Calculated properties

1. Ru(0001)-p(2×2)-O (θ = 1/4, hcp sites), Cl atom (bonded to Nb; one of 2 alike) of intact adsorbed NbCl5, adsorbate coverage of 0.99 per nm²: r2SCAN+rVV10 r(Cl-Nb) 2.33 Å, vertical offset Δz from the highest non-H atom of the pre-adsorption surface 3.7 Å